## molybdenum disilicide (MoSi2) [I4/mmm, #139], interstitial Ge diffusion
PBEsol on r2SCAN geometries results
remark: not checked against measurements; may not be converged with the cell's size; a lower, disordered structure isn't counted
formation energy of the highest transition state for Ge migration, referenced to bulk Ge: 6.66 eV

## titanium diboride (TiB2) [P6/mmm, #191], interstitial Co diffusion
RPBE on r2SCAN geometries results
remark: not checked against measurements; may not be converged with the cell's size
formation energy of the highest transition state for Co migration, referenced to bulk Co: 7.12 eV